When monoclinic Fe3CoNi8 (P2/m, #10) ([001] axis strained by +2.25%, remaining dimensions unchanged) is calculated with DFT (PBE), the average nearest-neighbor distance is 2.507 Å, the minimum first-shell coordination distance d_min of Fe is 2.497 Å and the distance from Fe to its farthest first-shell neighbor is 2.579 Å.